PBEsol on HSE06 geometries run on wurtzite AlN, B–N defect pair (B_Al–Nᵢ), charge +1, spin 1, about Cs symmetry, nucleus: N with 1 N at 1.27 Å and 2 Al at 1.89 Å, part of the defect, 1.27 Å from the atom with the most spin (remark: the ground state is unsure) finished: isotropic hyperfine parameter A_iso of ¹⁴N = 4.16 MHz, ¹⁴N anisotropic hyperfine constant b (A∥ = a + 2b) = 9.36 MHz, quadrupolar coupling constant CQ for nitrogen-14 = -1.42 MHz, net unpaired spin inside the atomic Voronoi polyhedron = 0.679 electrons
PBEsol on HSE06 geometries run on h-BN (P6₃/mmc, no. 194), Al–vacancy defect pair (Al_B–Vac_N), at the measured lattice, charge 0, spin 1/2, about C2 symmetry, nucleus: N with 2 B at 1.41 to 1.43 Å and 1 Al at 1.79 Å, 2.9 Å from the atom with the most spin, mean of 2 alike finished: isotropic hyperfine parameter A_iso of ¹⁴N = 2.57 MHz, ¹⁴N anisotropic hyperfine constant b (A∥ = a + 2b) = 0.63 MHz, quadrupolar coupling constant CQ for nitrogen-14 = -1.34 MHz, net unpaired spin inside the atomic Voronoi polyhedron = 0.010 electrons
DD-PBE0 on HSE06 geometries run on hexagonal GaN, As–Mg defect pair (As_N–Mg_Ga), charge 0, spin 1/2, about C3v symmetry, nucleus: N with 4 Ga at 1.94 to 1.96 Å, 3.32 Å from the atom with the most spin, mean of 3 alike finished: isotropic hyperfine parameter A_iso of ¹⁴N = 5.70 MHz, ¹⁴N anisotropic hyperfine constant b (A∥ = a + 2b) = 2.43 MHz, quadrupolar coupling constant CQ for nitrogen-14 = 0.41 MHz, net unpaired spin inside the atomic Voronoi polyhedron = 0.045 electrons
PBEsol on HSE06 geometries run on beta-Si₃N₄ (P6₃/m, no. 176), Al–Hf defect pair (Al_Si–Hf_Si), charge 0, spin 1/2, about Cs symmetry, nucleus: N with 1 Si at 1.72 Å, 1 Al at 1.86 Å and 1 Hf at 2.02 Å, with the most spin finished: isotropic hyperfine parameter A_iso of ¹⁴N = 10.5 MHz, ¹⁴N anisotropic hyperfine constant b (A∥ = a + 2b) = 22.5 MHz, quadrupolar coupling constant CQ for nitrogen-14 = 3.23 MHz, net unpaired spin inside the atomic Voronoi polyhedron = 0.470 electrons